WMo2S5Te [Cm]; HSE06+D3(BJ); formation energy per atom: -0.91 eV/atom
CuInSnTe3Se [P1]; r2SCAN; formation energy per atom: -0.33 eV/atom
CsLiCdO2 [P3m1]; MS-PBEl; formation energy per atom: -1.15 eV/atom
silver bismuth selenide Ag3BiSe4 [I-42m]; PET-OMAD-S (machine-learned potential); formation energy per atom: -0.03 eV/atom
indium antimonide In2Sb [P63/mmc]; rVV10; formation energy per atom: 0.00 eV/atom
MoTaC2 [P63/mmc]; HSE06 (remark: doubtful: it includes the strain energy of another functional's geometry); formation energy per atom: -0.22 eV/atom
ZrTaSi [I4/mmm]; PET-MAD-S 1.6 (machine-learned potential); formation energy per atom: -0.76 eV/atom
WMoIrPt [Pmmm]; HSE06; formation energy per atom: -0.32 eV/atom
strontium cobalt oxide SrCo3O4 [P4/mmm]; r2SCAN (remark: doubtful); formation energy per atom: -1.47 eV/atom
WP2 [C2/m]; SCAN (remark: doubtful: it includes the strain energy of another functional's geometry); formation energy per atom: -0.33 eV/atom
Nb-Ru-Fe compound NbRuFe4 [F-43m]; r2SCAN; formation energy per atom: -0.03 eV/atom
La-Ni-Ga compound LaNi2Ga [R-3m]; r2SCAN; formation energy per atom: -0.51 eV/atom
copper silver chloride CuAgCl2 [P-4m2]; AM05; formation energy per atom: -0.34 eV/atom
ordered SnTe0.75Se0.25 [C2]; PBEsol; formation energy per atom: -0.17 eV/atom
potassium copper gallium fluoride K2CuGaF6 [C2/m]; r2SCAN; formation energy per atom: -2.60 eV/atom
CuRh3 [I4/mmm]; HSE06; formation energy per atom: 0.02 eV/atom
titanium molybdenum tantalum selenide TiMoTaSe6 [P3m1]; r2SCAN (remark: doubtful: it includes the strain energy of another functional's geometry); formation energy per atom: -0.88 eV/atom
strontium tantalum oxide SrTaO3 [P4/mbm]; MACE-MPA-0 (machine-learned potential); formation energy per atom: -3.02 eV/atom
SrCuZnGa2 [I-4m2]; r2SCAN+SOC; formation energy per atom: -0.36 eV/atom
Ag2CuSbTe4 [I-42m]; PBEsol+D3(BJ) (remark: doubtful: it includes the strain energy of another functional's geometry); formation energy per atom: 0.15 eV/atom
magnesium zinc cadmium oxide MgZnCdO3 [P1]; LDA (remark: doubtful: it includes the strain energy of another functional's geometry); formation energy per atom: -1.95 eV/atom
ordered TiS0.5Se0.5Te [P3m1]; r2SCAN+D3(BJ); formation energy per atom: -0.96 eV/atom
Cu4Al3GaGe4 [I4mm]; PET-OMat-S (machine-learned potential); formation energy per atom: 0.01 eV/atom
lithium lanthanum rhodium oxide Li2LaRhO4 [P2/m]; optB88-vdW; formation energy per atom: -2.18 eV/atom